Computed values

PBEsol ΔSCF on r²SCAN+rVV10 geometries predicts that a surface Hf atom (bonded to 6 O, and to O of the adsorbate; 1.6 Å below the adsorbate-free surface's top heavy atom) beside the adsorbed product of the step O-SiMe2(NMe2)* + H2O → O-SiMe2(OH)* + HNMe2 (earlier: SiMe2(NMe2)2 binds at O-H and loses NMe2 as HNMe2) on hydroxylated monoclinic HfO2(-111), with 2.3 terminal OH and 2.3 bridging OH per nm² (coverage 0.76 per nm²) (remark: its lab check passed, but had no case like this; the product may have lower forms; less sure for a transition metal in a compound) has a Hf 4f7/2 relative binding energy (substrate line set to zero) of 0.23 eV. PBEsol ΔSCF on r²SCAN+rVV10 geometries gives a Hf atom (in C6H17HfN2O; bonded to O and 2 N, and to 2 O of the surface) of the adsorbed product of the step O-Hf(NEtMe)3* + H2O → O-Hf(NEtMe)2(OH)* + HNEtMe (earlier: Hf(NEtMe)4 binds at O-H and loses NEtMe as HNEtMe) on α-cristobalite SiO2 (101) with silanol number αOH = 4.9 nm⁻² (single silanols) (0.61 nm⁻² coverage) (remark: not checked against measurements; the product may have lower forms; less sure for a transition metal in a compound) a Hf 4f7/2 BE shift (ref. Hf bound to 4 N in gaseous TEMAH) of 0.97 eV.